First-principles data

MnNb2S6 [C2/m, No. 12], at 600 K; r²SCAN+rVV10; median group speed of heat-carrying modes in the direction of best heat conduction 2.8 km/s; median τ_ph (heat carriers, highest-κ direction) 7.2 ps